crystal & space group & functional & result \\
\hline
LiSCN (lithium rhodanide) & Pnma & DFT (r2SCAN) & nearest-neighbour C–N distance 1.18 Å; nearest-neighbour C–S distance 1.62 Å; nearest-neighbour Li–N distance 2.05 Å \\
PuHI$_{2}$ & R3m & r²SCAN+rVV10 & nearest-neighbour Pu–H distance 2.35 Å; nearest-neighbour Pu–I distance 3.18 Å \\